rhombohedral Pt-Ag compound PtAg3 [#166]; r2SCAN; interband ε2 (3 eV): 7.3; interband ε2 (5 eV): 4.8
K2TlAgCl6 [P21/c]; r²SCAN+rVV10; electrons per atom (filled shells, K 3p): 6.0; band centre from the valence band top (filled shells, K 3p): -12.23 eV; electrons per atom (filled shells, Tl 6s): 1.1; band centre from the valence band top (filled shells, Tl 6s): -6.52 eV; electrons per atom (filled shells, Tl 6p): 1.3; electrons per atom (filled shells, Ag 4d): 9.8
tetragonal yttrium ruthenium aluminum boride (YRu2Al2B) [#123]; r2SCAN; mean Bader charge (Y): 1.73 e; mean Bader charge (Ru): -1.66 e; mean Bader charge (Al): 1.02 e; mean Bader charge (B): -0.43 e
tetragonal potassium uranium bromide (K5UBr8) [#82]; r²SCAN+U; site moments (U): 2.82 μB
tetragonal cesium potassium cadmium fluoride (CsKCd2F6) [#123]; r2SCAN; hole mass (in the ab plane): 1.2 m_e; hole mass (along c): 0.89 m_e
Sc3NiC4 [Immm]; r2SCAN; interband ε2 (0.5 eV): 22; interband ε2 (0.75 eV): 20; interband ε2 (1 eV): 27; interband ε2 (1.25 eV): 36; interband ε2 (1.5 eV): 20; interband ε2 (2 eV): 11
rhombohedral CaIr(BO3)2 [#148]; r2SCAN; elastic constant (C11): 278 GPa; elastic constant (C12): 127 GPa; elastic constant (C13): 99.9 GPa; elastic constant (C33): 147 GPa; elastic constant (C44): 51.5 GPa; elastic constant (C14): 22.2 GPa
hexagonal Hf-W-Bi compound Hf6WBi2 [#189]; r2SCAN; states at Fermi level with spin-orbit coupling: 0.59 per eV per atom
rhombohedral sodium strontium antimonide (Na4SrSb2) [#166]; HSE06; calculated band gap: 1.33 eV
monoclinic Hg3CrO2F6 [#12]; r²SCAN+U+rVV10; net moment: 0.00 μB per atom
orthorhombic Sc5Si2Te2 [#64]; r2SCAN; mean Bader basin volume (Sc): 12.3 Å³; mean Bader basin volume (Si): 28.4 Å³; mean Bader basin volume (Te): 37.2 Å³
tetragonal strontium nickel boride (SrNi4B4) [#86]; r2SCAN; colour CIELAB (L*): 76; colour CIELAB (a*): 1; colour CIELAB (b*): 4; colour CIELAB (C*): 4
RbScPb [P4/nmm]; r2SCAN; energy above hull: 15 meV/atom; cohesive energy: 2.93 eV/atom; density: 4.94 g/cm³; formation energy with spin-orbit coupling: -0.420 eV/atom
orthorhombic barium lanthanum silver telluride (BaLaAgTe3) [#63]; r²SCAN+rVV10; energy of formation: -1.56 eV per atom
tetragonal La-Fe-Co-In compound La6FeCoIn2 [#107]; r2SCAN; volume: 29.5 Å³ per atom
monoclinic Zr-Rh-Ir compound Zr4Rh5Ir [#12]; r2SCAN; permittivity at 633 nm (ε1): 4.3; permittivity at 633 nm (ε2): 25